## the reaction Ti(NH)I* → TiI* + NH* on N/Ti-terminated TiN(100)
harmonic transition-state theory on RPBE//rev-vdW-DF2 results
log10(kf/s⁻¹) at 200 °C: -13.4
log10(kf/s⁻¹) at 300 °C: -8.9
log10(kf/s⁻¹) at 400 °C: -5.7
log10 of the reverse rate coefficient in s⁻¹ per surface site at 300 °C, for unit coverages of the reacting species: 10.1

## isolated neutral Ne–W diatomic system, lowest potential curve found, separated-atom asymptote set to zero
scalar-relativistic LDA results
remark: not checked against measurements
energy relative to the separated atoms at R = 0.25 Å: 7061.4 eV
energy relative to the separated atoms at R = 0.3 Å: 4533.6 eV
energy relative to the separated atoms at R = 0.35 Å: 3006.4 eV
energy relative to the separated atoms at R = 0.4 Å: 2074.2 eV
energy relative to the separated atoms at R = 0.45 Å: 1477.1 eV
energy relative to the separated atoms at R = 0.5 Å: 1073.0 eV

## isolated neutral Pd–Sb diatomic system, lowest electronic state found, classical scattering, repulsive part of the potential, vs. center-of-mass energy
scalar-relativistic PBE0 results
remark: not checked against measurements
elastic momentum-transfer cross section Qm at 100 eV: 5.32 Å²
elastic momentum-transfer cross section Qm at 300 eV: 3.50 Å²
elastic momentum-transfer cross section Qm at 1000 eV: 1.96 Å²
elastic momentum-transfer cross section Qm at 3000 eV: 1.07 Å²

## bare Ir(111), etch step ClF3(g) → Cl (on 3 Ir) + 3 F (each on 1 Ir) (ClF3 breaking its Cl-F bond), 1.02 nm² cell
r²SCAN+rVV10 results
remark: not checked against measurements
reaction energy from the separated reactants to the product: -7.31 eV

## gaseous CI3⁻, singlet, anion of: triiodomethyl radical
ωB97X-D3(BJ) results
harmonic normal-mode frequency no. 1 of 6 counted from the lowest: 100 cm^-1
harmonic normal-mode frequency no. 2 of 6 counted from the lowest: 100 cm^-1
harmonic normal-mode frequency no. 3 of 6 counted from the lowest: 137 cm^-1
harmonic normal-mode frequency no. 4 of 6 counted from the lowest: 413 cm^-1
harmonic normal-mode frequency no. 5 of 6 counted from the lowest: 508 cm^-1
harmonic normal-mode frequency no. 6 of 6 counted from the lowest: 508 cm^-1

## SrGaGe in No. 194, DFT-r2SCAN optimised crystal structure
r²SCAN + Boltzmann transport with a constant mean free path results
remark: not checked against measurements
Δρ⊥/ρ0 (orbital, averaged over three axes, Bλ = 100 T·nm): 0.73 %
Δρ⊥/ρ0 (orbital, averaged over three axes, Bλ = 1000 T·nm): 31 %
orbital magnetoresistance with field parallel to current (average of three axes, B times mean free path = 100 T nm): 0.28 %
orbital magnetoresistance with field parallel to current (average of three axes, B times mean free path = 1000 T nm): 12 %

## monoclinic HfO2 in P21/c, interstitial Ti, net spin 0 μB at charge +4 and 1 μB at charge +3
r²SCAN results
remark: this method missed its lab check
transition level (+4/+3) above Ev: 1.63 eV
transition level (+4/+3) below Ec: 2.95 eV

## the gas-phase ion-pair formation e⁻ + MoF4Cl2 → MoF3Cl2⁺ + F⁻ + e⁻
r²SCAN-D4//ωB97X-D3(BJ) results
remark: not checked against measurements
thermochemical threshold Eth(0 K): 9.61 eV

## cobalt aluminide in No. 221, slip on (110) with slip vector [001]
RPBE on r²SCAN geometries results
remark: not checked against measurements
unstable stacking energy, atoms relaxed only perpendicular to the fault plane: 1768 mJ/m²

## one Mn atom on free-standing monolayer 1H-WS2 with two neighbouring S vacancies in the upper face
RPBE on r²SCAN+rVV10 geometries results
remark: not checked against measurements; assumes that the spin changes freely
energy barrier for penetration through the sheet from above, measured from the landing site: 3.83 eV
permeation barrier through the sheet from the lower side, relative to the adsorption site where the atom lands: 1.93 eV

## Si0.5Ge0.5(100) passivated with OH on the Si end and H on the Ge end of every dimer, switching sides from one dimer to the next in the row, O atom (in O2; bonded to O, and to Si of the surface; one of 2 alike) of reacted O2 (inserted into a surface Si-Si bond), areal coverage of 0.82 per square nanometer
HSE06 ΔSCF on r²SCAN+rVV10 geometries results
remark: not checked against measurements; one random arrangement of the alloy; other products may be lower; less sure, as electrons probably drifted into a level that the hole pulls down
O 1s core-level shift with respect to O bound to 2 H atoms in gaseous H2O: -3.64 eV

## coincidence interface of Rh(111) with N-terminated wurtzite AlN(000-1), near-coincidence 4:3 cell, rotated through 30°, AlN layer under -0.1% and -0.1% in-plane strain
r²SCAN results
remark: this method missed its lab check; an idealized interface
interfacial adhesion energy: 3.17 J/m2

## the reaction Co(tmeda)Cl2* → Co(CH3N(CH2)CH2CH2N(CH3)CH3)Cl2* + H* on Co/Si-terminated CoSi(100), tmeda: tetramethylethylenediamine
rev-vdW-DF2 results
remark: the barrier may be far too high, as the path may not begin at the reactant's lowest pose
breaking C-H bond distance at the TS: 1.66 angstrom
TS imaginary mode frequency with a frozen slab (absolute value): 726 cm^-1
net QTAIM charge on the adsorbate in the transition state: -0.78 e
zero-point energy correction to the forward activation energy: -0.18 eV

## splitting of chemisorbed Al(CH3)I2 into adsorbed Al(CH3)I and an iodine adatom on Al-terminated Al3Ti(110)
rev-vdW-DF2 results
remark: this method missed its lab check; the top lies below the separated reactants or products
activation energy (Ea) relative to the adsorbed reactant state: 0.02 eV
ETS − E(gas-phase reactant): -1.98 eV

## wurtzite AlN co-doped with Zn (8.33% of cation sites) and Hf (8.33% of cation sites), (0001) film, equibiaxial strain -1%, one SQS realization, cell contents Al40Zn4Hf4N48
GGA-PBEsol results
remark: not checked against measurements
a-axis length: 3.137 angstrom
unit-cell edge c: 5.049 angstrom

## aluminum in No. 225, close-packed B-type step (triangular microfacet) on the (111) surface, non-reconstructed (331) vicinal slab, 1 ML step height, 5.7 Å terrace width
RPBE on rescaled PBEsol geometries results
remark: the same calculation in r2SCAN+rVV10 missed its lab check
formation energy per step-edge period: 210 meV
formation energy per unit length of step edge: 73.2 meV/Å

## copper in No. 225, (111) cleavage through a layer of substitutional Nb on Cu sites, Nb areal density 4.52 nm⁻², i.e. 1 per 4 in-plane primitive cells, uncharged cell, interlayer spacing 2.06 Å at the cut
PBEsol on rescaled r²SCAN geometries results
remark: not checked against measurements; may be of another magnetic state
rigid ΔW_sep per Nb atom (doped minus pure crystal): 0.01 eV
critical stress σc for rigid cleavage, estimated at the r²SCAN peak-stress opening: 23.7 GPa
relative change in peak traction compared with the pure crystal, estimated at the r2SCAN peak opening: -0.2 %

## β-Si3N4(0001) with 6.0 OH and 6.0 NH per nm², etch step (*N)2(*NH)SiF + HF(g) → (*N)2SiF2···*NH2 (HF adding across the Si-N back bond (to *NH), with a neighbouring group of the surface as the proton's relay), 1.50 nm² cell
transition-state theory on rev-vdW-DF2//r²SCAN+rVV10 results
remark: r2SCAN+rVV10 missed its lab check on barriers; the surface is metastable, as it has a lower form
log₁₀[r(1 Torr, 25 °C)/s⁻¹] for reaction from the gas phase (r per free site): -9.5
log₁₀[r(1 Torr, 250 °C)/s⁻¹] for reaction from the gas phase (r per free site): -4.6
log₁₀[r(1 Torr, 600 °C)/s⁻¹] for reaction from the gas phase (r per free site): -2.0
base-10 logarithm of the first-order rate constant in s⁻¹ for reaction of the adsorbed reactant at 25 °C: -7.4
base-10 logarithm of the first-order rate constant in s⁻¹ for reaction of the adsorbed reactant at 250 °C: 0.9
base-10 logarithm of the first-order rate constant in s⁻¹ for reaction of the adsorbed reactant at 600 °C: 5.3

## clean (0001) surface of cobalt, C atom (in C5MoO5; bonded to O and Mo; one of 2 alike) of reacted Mo(CO)6 (split into C5MoO5 (on Co) and CO (on Co)), areal coverage of 1.19 per square nanometer
PBEsol ΔSCF on r²SCAN+rVV10 geometries results
remark: its lab check passed, but had no case like this; other products may be lower
carbon 1s electron binding energy below the Fermi level after calibration against a single experimental peak: 285.77 eV

## gaseous BHFCl, name: chlorofluoroborane
ωB97X-D3(BJ) results
B–H distance: 1.190 angstrom
B–F distance: 1.318 angstrom
B–Cl distance: 1.746 angstrom
bond angle ∠(Cl–B–F): 119 deg
bond angle ∠(Cl–B–H): 121 deg
bond angle ∠(F–B–H): 120 deg

## two-layer HfSe2 slab with parallel orientation and AbC-AbC stacking order, site letters run upward through the stack, cations lowercase and anions uppercase
optB86b-vdW results
remark: not checked against measurements; sensitive to the choice of valence shells
distance from the top atomic plane of the lower layer to the bottom atomic plane of the upper layer: 3.027 angstrom

## Pb2ZrTiO6 in R3m, Ge on Pb's site, on the 3a site with 9 O neighbours at a mean 2.77 Å
HSE results
remark: this charge state isn't settled
minimum Ge–O interatomic distance in charge state +2: 1.79 angstrom
germanium displacement from the lattice site in the +2 charge state: 1.55 angstrom
minimum Ge–O interatomic distance in charge state 0: 1.93 angstrom
germanium displacement from the lattice site in the 0 charge state: 0.53 angstrom

## bulk Ge (Fd-3m) containing Si_Ge defects at a site fraction of 1.85% (8.1×10²⁰ cm⁻³), periodically doped with neutral impurities, r2SCAN cell parameters from before doping, excluding SOC, CB edge read at the L point
LAK on r²SCAN geometries results
remark: not checked against measurements
VBM energy of the doped crystal relative to the pristine VBM, after alignment at the host cores: -0.013 eV
Bloch character retained by the valence band edge: 100 %
Si contribution to the valence band maximum: 1.1 %
doping-induced conduction band edge shift (aligned at the host cores): 0.004 eV
spectral weight retained by the conduction band edge: 100 %
atom-projected weight of Si at the conduction band edge EC: 1.5 %

## reaction 11/3 TiSi2(s) + Ti(N(CH3)2)4(g) → 22/3 SiC(s) + 2/3 TiC(s) + 4 TiN(s) + 12 H2(g)
RPBE//rev-vdW-DF2 results
remark: this method missed its lab check, putting depositions too far uphill
reaction energy from total electronic energies: -4.33 eV
Gibbs reaction energy at 200 °C, all gases at 1 bar each: -12.15 eV
Gibbs reaction energy at 300 °C, all gases at 1 bar each: -13.23 eV
Gibbs reaction energy at 400 °C, all gases at 1 bar each: -14.34 eV

## Ru(cyclo[CH2CHCHCHCHCH])(CO)3 adsorbed on Al-terminated RuAl(100)
RPBE//rev-vdW-DF2 results
remark: the same calculation in rev-vdW-DF2 missed its lab check; some starts fell apart, so it may be short-lived
formation energy w.r.t. Ru(s) + CH4(g) + H2O(g) + H2(g): 13.12 eV

## Hf5Ir3 in P63/mcm, r2SCAN structure
r²SCAN results
ρλ along the a axis at constant λ: 29.1 ×10⁻¹⁶ Ω m²
c-axis ρ₀λ figure of merit in the constant-mean-free-path approximation: 13.8 ×10⁻¹⁶ Ω m²
ρ·λ (constant-MFP model, with ρ taken as 3/Tr σ): 21.2 ×10⁻¹⁶ Ω m²

## polar orthorhombic (Pca21) ZrO2 with La on 12.5% of the cation sites and Ta on 12.5% of the cation sites, stress-free, one quasi-random Zr24La4Ta4O64 cell, uniform polarization reversal through the tetragonal structure
GGA-PBEsol results
remark: not checked against measurements; the polar phase is strongly distorted
ferroelectric switching energy barrier: 13.1 meV per formula unit
energy of the switched state relative to the initial state, with the dopant sites unchanged: -2.8 meV per formula unit
c-axis spontaneous polarization, half the polarization change on switching: 38.3 μC cm⁻²

## amorphous In-Ga oxide (In:Ga = 1:1), O atom (neighbours Ga at 1.87 Å (which has 4 O), In at 2.12 Å (5 O), In at 2.13 Å (4 O); 2.33 Å from the defect) at an O vacancy (charge +1; the missing O was bonded to 2 In and 1 Ga; nearest metals Ga at 1.7 Å, In at 1.9 Å, In at 2.7 Å, Ga at 3.1 Å and Ga at 3.2 Å)
HSE06 on r²SCAN geometries results
remark: a learned potential made the glass; this form is never the stable one in HSE06
s-channel spin population in the atom's projector augmented-wave sphere: 0.006 electrons
p spin population ρp inside the atom's PAW sphere: 0.059 electrons

## gaseous [ZnCl2]2, name: zinc dichloride dimer
PBE0-D3(BJ)//ωB97X-D3(BJ) results
remark: not checked against measurements
adiabatic ionisation potential (AIP): 10.80 eV
vertical electron affinity EA_v: 0.71 eV
adiabatic electron affinity including structural rearrangement of the anion: 1.90 eV
VDE (rearranged anion): 3.60 eV

## CH3CCCCH* + O* -> CH2CCCCH* + OH* on Mo (110)
harmonic transition-state theory on optB88-vdW//rev-vdW-DF2 results
remark: the same calculation in rev-vdW-DF2 missed its lab check on barriers
log10 k_fwd (s⁻¹ per site, unit coverages) at 200 °C: -3.5
log10 k_fwd (s⁻¹ per site, unit coverages) at 300 °C: -0.6
log10 k_fwd (s⁻¹ per site, unit coverages) at 400 °C: 1.4
log10 of the reverse rate coefficient in s⁻¹ per surface site at 300 °C, for unit coverages of the reacting species: 9.5

## Mo(OH)* dissociation to Mo* + OH* over the Si-terminated tetragonal MoSi2(112) slab
RPBE//rev-vdW-DF2 results
remark: this method puts whole depositions too far uphill
ΔE_rxn (species adsorbed separately): 0.18 eV

## tetragonal PTO in No. 99, Sn dopant on a Ti site, atoms exchanged with reservoirs of the pure elements
HSE results
remark: a hybrid suits this metal reservoir poorly; not checked against measurements
formation energy with the Fermi level at midgap: 5.24 eV
stable charge state q at midgap EF: 0.00 e
E_form at the VBM (q = 0): 5.24 eV